Simulation summary

Q: What does LDA give for ZnSiAsP (I212121)?
A: The E_mix (ref. ZnSiP2 and ZnSiAs2, both I-42d) is 7.540 meV per atom.